Calculated properties

amorphous Ga-Zn oxide (Ga:Zn = 5:1), Ga atom (neighbours O at 1.84, 1.85, 1.88 and 1.90 Å; nearest metal Ga at 3.08 Å; 4.25 Å from the defect) at an O vacancy holding one H (charge 0; as H on metal; the missing O was bonded to 2 Ga and 2 Zn; nearest metals Zn at 1.8 Å, Ga at 1.9 Å, Ga at 2.0 Å, Zn at 2.2 Å and Ga at 3.3 Å) by r²SCAN (remark: not checked against measurements; a learned potential made the glass; it may ionize in a larger cell; this method's Ga and In couplings were 30 to 70% too small in two measured radicals; the isotropic part lacks core polarization; this form is never the stable one in HSE06) → A$_{iso}$(⁶⁹Ga) 121 MHz, principal value of A(⁶⁹Ga) with the smallest magnitude 118 MHz, principal ⁶⁹Ga HFCC (middle in magnitude) 119 MHz, largest-magnitude ⁶⁹Ga A-tensor principal component 125 MHz